Q: What does GGA-PBEsol give for a neutral cobalt-on-silver antisite defect (Co(Ag)) (next to 7 Ag, 3 Co and 2 Cu) in monoclinic Ag₂CoCu (Cm) (calculated in a cell of 24 atoms)?
A: The mean outward shift of the defect site's first shell of neighbours is -0.073 Å and the largest shift of a host atom is 0.181 Å.

Q: What does r2SCAN+SOC give for silicon-site aluminum (Al(Si)) (site 4 of 6) in monoclinic HfSi₈Ti₂Zr (C2) (site fraction 1/24)?
A: The density of states within about 0.4 eV of the Fermi level is 0.241 states/eV per atom.

Task: estimate the rev-vdW-DF2 result for a (11-20) film of AsGa₂N (approximately 7 Å thick, indexed in the ordered unit cell, with P on the outermost As sites).
Answer: ionization potential 5.28 eV

Task: estimate the PET-OMat-S (machine-learned potential) result for tetragonal PtSi₃Sm (I4mm).
Answer: energy of formation -0.77 eV per atom